{"formula": "amorphous InGaZnO4 of low density (4.75 g/cm³)", "case": "In atom (bonded to 5 O; 3.78 Å from the defect) at an O vacancy holding one H (charge +1; as H on metal; the missing O was bonded to 2 In and 1 Ga; nearest metals Ga at 1.8 Å, In at 2.3 Å, In at 2.7 Å, Zn at 3.2 Å and In at 3.5 Å)", "xc": "r²SCAN", "remark": "such values missed their lab check, which had only other elements; a learned potential made the glass", "indium-115 quadrupolar coupling C_Q [MHz]": 192, "quadrupolar asymmetry": 0.85}
{"formula": "α-cristobalite SiO2(101) with 4.9 single silanols per nm²", "case": "Hf atom (in C6H16HfN2; bonded to 2 N, and to 2 O of the surface) of the adsorbed product of the step O-H* + O-Hf(NEtMe)3* → (O)2Hf(NEtMe)2* + HNEtMe (earlier: Hf(NEtMe)4 binds at O-H and loses NEtMe as HNEtMe), coverage 0.61 per nm²", "xc": "HSE06 ΔSCF on r2SCAN+rVV10 geometries", "remark": "not checked against measurements; the product may have lower forms; less sure for a transition metal in a compound", "Hf 4f7/2 core-level shift (CLS) referenced to Hf coordinated by 4 N in the free Hf(NEtMe)4 molecule [eV]": 1.66}